When SrGaS3 (No. 2) is calculated with r2SCAN+SOC, the valence-band spin splitting is 0.00 meV, the k-linear spin-splitting coefficient of the valence band is 0.00 eV Å, the energy separation of the spin-split conduction bands is 0.00 meV and the spin-splitting strength α in the conduction band is 0.00 eV Å.
When BaRh2O4 (Pmmn) is calculated with r2SCAN+SOC, the valence-band spin splitting is 0.00 meV, the k-linear spin-splitting coefficient of the valence band is 0.00 eV Å, the energy separation of the spin-split conduction bands is 0.00 meV and the spin-splitting strength α in the conduction band is 0.00 eV Å.
We ran r2SCAN+SOC on Na2Mg2US6 (No. 12) and found that its valence-band spin splitting is 0.00 meV, its k-linear spin-splitting coefficient of the valence band is 0.00 eV Å, its energy separation of the spin-split conduction bands is 0.00 meV and its spin-splitting strength α in the conduction band is 0.00 eV Å.
We ran r2SCAN+SOC on rhombohedral pyrochlore La3Zn2Sb3O14 and found that its valence-band spin splitting is 0.00 meV, its k-linear spin-splitting coefficient of the valence band is 0.00 eV Å, its energy separation of the spin-split conduction bands is 0.00 meV and its spin-splitting strength α in the conduction band is 0.00 eV Å.